Calculated properties

Nb2VCN2 (space group P-3m1); DFT-PBE; enthalpy of formation: -0.85 eV/atom